Simulation summary

hybrid DFT (HSE06) predicts that Cr(Sn) in tetragonal rutile SnO2 (charge +1, spin 1/2, about D2h symmetry, nucleus: Sn with 6 O at 2.04 to 2.12 Å, 3.17 Å from the atom with the most spin, mean of 2 alike) (remark: the ground state is unsure; the isotropic part lacks core polarization) has a tin-119 hyperfine tensor eigenvalue with the smallest absolute value of -359 MHz, an A(¹¹⁹Sn) principal value (middle in magnitude) of -361 MHz and a largest-magnitude principal value of the ¹¹⁹Sn hyperfine tensor of -393 MHz.
hybrid DFT (HSE06) gives Ca on Ga's site next to Sn on Ga's site in β-Ga2O3 in C2/m (charge +1, spin 1/2, on the Ga site with 6 O at a mean 2.00 Å and the Ga site with 6 O at a mean 2.00 Å, about C1 symmetry, nucleus: Sn with 6 O at 2.02 to 2.10 Å, part of the defect, 5.03 Å from the atom with the most spin) (remark: the isotropic part lacks core polarization) a tin-119 hyperfine tensor eigenvalue with the smallest absolute value of 2.63 MHz, an A(¹¹⁹Sn) principal value (middle in magnitude) of 3.52 MHz and a largest-magnitude principal value of the ¹¹⁹Sn hyperfine tensor of 3.57 MHz.